formula	space group	system	method	remark	result
Cu	Fm-3m	Ru-Ti pair (Ru on Cu's site and Ti on Cu's site), 108-site supercell, 2.34 Å apart, on lattice sites 2.53 Å apart, sharing 4 host neighbours	r2SCAN	-	magnetic moment of Ru 0.00 μB; magnetic moment of Ti 0.00 μB
added hydrogen atom in amorphous Ta50C25N25	-	in one cell, at the most stable site, with nearby atoms Ta 1.95, Ta 1.96, C 2.51 Å away	r2SCAN	a learned potential made the glass	Bader charge of H -0.56 e; rough partial volume of H 1.1 Å³; largest displacement of a host atom (one of Ta) 0.05 Å
reaction Al(N(CH3)2)I2* → AlI2* + N(CH3)2* on Al/Cu-terminated θ-CuAl2(101)	-	-	RPBE//rev-vdW-DF2	this method puts whole depositions too far uphill	reaction energy (each species adsorbed separately) 0.21 eV
CHNHC(ads) → CHNC(ads) + H(ads) on CoSi2(110) with mixed Co/Si termination	-	-	harmonic transition-state theory on r²SCAN+rVV10//rev-vdW-DF2	the same calculation in rev-vdW-DF2 missed its lab check on barriers	log10 of the forward rate constant in s⁻¹ (200 °C) 7.7; log10 of the forward rate constant in s⁻¹ (300 °C) 8.7; log10 of the forward rate constant in s⁻¹ (400 °C) 9.4; log10 of the backward rate constant in s⁻¹ (300 °C, per site at unit coverages) 7.9
zinc-blende InP	F-43m	O incorporated on the P sublattice paired with O incorporated on the P sublattice, charge 0, C2v symmetry, local vibrational mode: the highest of 5, shared by the defect's O and O	HSE06 at r²SCAN's lattice	-	harmonic wavenumber (64-site cell, one k-point) 408 cm-1
ZrO2	Pca21	Rh incorporated on the Zr sublattice	r²SCAN with HSE06 band edges	-	lowest stable charge -5 e
Al/Ru(0001) (single adatom, B step, triangular microfacet)	-	-	transition-state theory on r²SCAN+rVV10 with PBEsol's prefactor	this method missed its lab check on barriers; the program warned about an electronic state; the slab's magnetism may be an artefact	rate per path of descending the step by a hop (25 °C) 99 s⁻¹; rate per path of descending the step by a hop (100 °C) 13000 s⁻¹; rate per path of descending the step by a hop (250 °C) 3.6e+06 s⁻¹; rate per path of descending the step by a hop (400 °C) 7.9e+07 s⁻¹
the reaction BH2I* → BH2* + I* on Mo(111)	-	-	r²SCAN+rVV10//rev-vdW-DF2	not checked against measurements	reaction energy (each species adsorbed separately) -4.23 eV